compound; method; remark; result
reaction Ru(C2H5)Cp(CO)2* → Ru(cyclo[CCHCHCHCH])(C2H5)(CO)2* + H* on Ru(10-15); harmonic transition-state theory on optB88-vdW//rev-vdW-DF2; the same calculation in rev-vdW-DF2 missed its lab check on barriers; "log10 of the rate constant of the forward reaction in s⁻¹ at 200 °C 8.6; log10 of the rate constant of the forward reaction in s⁻¹ at 300 °C 9.3; log10 of the rate constant of the forward reaction in s⁻¹ at 400 °C 9.7; log10 k_b (s⁻¹ per site, unit coverages) at 300 °C -4.2; log10 of the reactive sticking coefficient at 300 °C 0.0"
CH₂C(O)CHCCH* → CH₂CCHCCH* + O* on Mo(110); harmonic transition-state theory on rev-vdW-DF2; this method missed its lab check on barriers; "log10 of the rate constant of the forward reaction in s⁻¹ at 200 °C 6.0; log10 of the rate constant of the forward reaction in s⁻¹ at 300 °C 7.3; log10 of the rate constant of the forward reaction in s⁻¹ at 400 °C 8.2; log10 k_b (s⁻¹ per site, unit coverages) at 300 °C -5.7"